Simulation summary

## an O vacancy with 2 N in place of 2 O beside it near the interface of amorphous HfO2 on amorphous InGa3Zn2O8, 0.2 Å into the amorphous HfO2 from interface 1
r2SCAN results
remark: one site in one model; the glass itself may hold the carrier; includes a wider rearrangement of the stack; the defect moves or rebonds away from this site; a nearby site is lower; a lower state of another sort isn't counted; the same calculation in HSE06 missed its lab check
+5/+3 trap level above the valence band edge of amorphous InGa₃Zn₂O₈: 0.52 eV

## O vacancy with 2 N in place of 2 O beside it near the interface of amorphous Al₂O₃ on amorphous InGa₃Zn₂O₈, 0.3 Å deep in a-InGa₃Zn₂O₈, measured from interface 1
TASK results
remark: one site in one model; a metastable level in HSE06; involves a charge at which two N have bonded as N2 or its anion; the defect moves or rebonds away from this site; includes a wider rearrangement of the stack; an unsure charge correction; the same calculation in HSE06 missed its lab check
+6/+5 trap level above the valence band edge of amorphous InGa₃Zn₂O₈: 1.40 eV